Computed values

Al1 Cu1 Ru2 (P4/mmm) by GGA-PBEsol => formation energy per atom -0.11 eV per atom
GaBNP (P3m1) by AM05 (remark: doubtful: it includes the strain energy of another functional's geometry) => formation energy per atom -0.08 eV per atom